Li2Cd13Sn2Te16 in P-42m
functional: r2SCAN+rVV10
magnetic moment: 0.00 μB per atom

Ni4IrB3 in I4/mcm
functional: r2SCAN
magnetic moment: 0.00 μB per atom

LuPd2Sn in Fm-3m
functional: r2SCAN
magnetic moment: 0.00 μB per atom

Zr8N9 in P-3m1
functional: r2SCAN
magnetic moment: 0.00 μB per atom